Calculated properties

compound & symmetry & case & theory & median free path (heat carriers) [nm] & median speed (heat carriers) [km/s] & median lifetime (heat carriers) [ps] \\
\hline
defect chalcopyrite ZnGa$_2$Se$_4$ & - & at T = 300 K & r²SCAN & 110 & 2.2 & 48 \\
Er2SiO5 & P21/c & at 300 K & r²SCAN & 21 & 2.7 & 7.1 \\
SrTa2O6 & P4/mmm & at 600 K & r²SCAN & 3.3 & 3.5 & 0.99 \\
SnTe2Se6 & C2/m & at 300 K & r²SCAN+rVV10 & 34 & 1.9 & 18 \\
RbGdS2 & R-3m & at 300 K & r²SCAN+rVV10 & 27 & 2.0 & 13 \\
GaNbO4 & C2/m & at 300 K & r²SCAN & 55 & 3.3 & 12 \\
tetragonal FeVSe$_2$ & P-4m2 & at T = 300 K & r²SCAN+rVV10 & 49 & 2.1 & 19 \\
RbNiCl3 & P63/mmc & at 300 K & r²SCAN+U & 6.1 & 2.8 & 1.8 \\
ilmenite-type MgGeO3 & R-3 & at 300 K & r²SCAN & 68 & 4.5 & 13 \\
orthorhombic InAl$_2$N$_3$ & Cmc2$_1$ & at T = 300 K & r²SCAN & 780 & 4.2 & 180 \\
monoclinic SrYAgSe$_3$ & P2$_1$/m & at T = 300 K & r²SCAN+rVV10 & 21 & 1.9 & 11 \\
orthorhombic RuAsP & Pmn2$_1$ & at T = 300 K & r²SCAN & 82 & 3.5 & 22 \\